Calculated properties

We ran r2SCAN on TiCuGe in P4/nmm and found that its formation enthalpy is -0.5 eV per atom.
We ran N12 on cubic Sn₂Rh in Fm3̄m and found that its formation enthalpy is -0.5 eV per atom.
When LuSc3Zn2In2 in I4mm is calculated with rev-vdW-DF2 (remark: doubtful: it includes the strain energy of another functional's geometry), the formation enthalpy is -0.4 eV per atom.
We ran PBEsol on tetragonal Al₅CoY in P4/mmm and found that its formation enthalpy is -0.5 eV per atom.
When CaAg2GeS4 in I222 is calculated with PET-OMat-S (machine-learned potential), the formation enthalpy is -0.7 eV per atom.
We ran PBEsol+SOC on Ca2GeTe2F2 in P-4m2 and found that its formation enthalpy is -2.1 eV per atom.
When monoclinic Mg₅SrTe₆ in C2/m is calculated with MACE-MPA-0 (machine-learned potential), the formation enthalpy is -1.0 eV per atom.
We ran PET-OMAD-S (machine-learned potential) on BaYIn2 in P4/mmm and found that its formation enthalpy is -0.5 eV per atom.